Computed values

With ωB97X-D3(BJ), we obtain for the gas-phase ligand exchange Co(Me-amd)2 + Al(CH3)3 → Co(Me-amd)(CH3) + Al(Me-amd)(CH3)2 (Me-amd: N,N'-dimethylacetamidinate) a length of the first reactant's cobalt–nitrogen bond undergoing reaction of 2.03 Å, a Co–N Mayer bond order in the first reactant (reacting bond) of 1.08, a Hirshfeld stockholder charge of the first reactant's cobalt atom of 0.37 e, an Al–C bond length (reacting bond, second reactant) of 1.96 Å, a MBO(Al–C) for the reacting bond in the second reactant of 1.05 and a net atomic charge of Al in the second reactant from Hirshfeld analysis of 0.59 e.
Calculations on the gas-phase reaction CoCp2 + Si(NH2)4 → Co(NH2)Cp + Si(NH2)3(cyclo[CHCHCHCHCH]) (second reactant: a molecular model of an amino group; surface modeled: silicon nitride) with ωB97X-D3(BJ) yield a r(Co–N) for the bond formed in the first product of 1.82 Å, a Mayer bond order of the new Co-N bond in the first product of 1.07, a Hirshfeld partial charge on the Co atom of the first product of 0.33 e, a length of the newly formed Si–C bond in the second product of 1.91 Å, a Mayer bond order of the second product's new silicon–carbon bond of 0.92 and a Si Hirshfeld charge (product 2) of 0.45 e.